With DFT-PBEsol, we obtain for HgMg2S2Te (space group P3m1, trigonal) a mean atomic volume of 26.4 Å3/atom.

With N12-SX, we obtain for a (100)-oriented film of BaCuSF (ca. 8 Å thick) a calculated bandgap energy of 2.68 eV.

Calculations on In substituting for Al in ZrNb2Al (space group P4/mmm) (1 in 8) with PET-OMat-S (machine-learned potential) yield a ΔE_sub of 0.54 eV.

With HSE06+D3(BJ), we obtain for TiPt3S3Te5 (space group Cm, monoclinic) a calculated bandgap energy of 0.00 eV.

As measured, undoped LiBr (NaCl structure, Fm-3m) has a band gap of 7.95 eV. With DFT-HSE06, we obtain for the neutral krypton interstitial (Kr_i) in zinc-blende LiBr (54-atom supercell) a calculated largest Eg near the Fermi energy of 5.233 eV and a calculated HOMO-LUMO energy gap ΔEHL of 5.233 eV.

Calculations on silicon-site indium (InSi) in CsCl-type CoSi (substitution level 1/16) with HISS yield an average DOS within approximately ±0.4 eV of the Fermi level of 0.113 states/eV per atom, a spin polarization around the Fermi energy of 29.21 %, a net spin magnetic moment per cell of 13.6 Bohr magnetons and a maximum site-projected spin moment of 1.160 Bohr magnetons.

With BEEF-vdW, we obtain for a (100) slab of In4GeS3 (space group I4/mmm, tetragonal) (film thickness 8.4 Å) an average DOS within approximately ±0.2 eV of the Fermi level of 0.259 states/eV per atom.

With DFT-HSE06, we obtain for a (110) slab of PtIn5 (space group I4/mcm, tetragonal) (film thickness 7.0 Å) a calculated bandgap energy of 0.00 eV.

Calculations on the (10-10) surface of Zn3S2Se (space group P31m) (11.5 Å film) with DFT-HSE06 yield a VBM depth below vacuum of 6.65 eV.

With DFT-PBEsol, we obtain for SrAg2SeTe (space group P3m1, trigonal) a formation energy of -0.77 eV per atom.

Calculations on neutral cobalt on the selenium site (CoSe) in Ti6CoSe2 (space group P31m, trigonal) (supercell size: 27 atoms, reference: pure elements) with DFT-PBEsol yield a formation energy E_f of 2.73 eV.

With HSE06+D3, we obtain for a 2D slab of Sb2SeTe2 (space group P-1, triclinic) (N = 2 layers) a cleavage energy of 0.26 J m-2.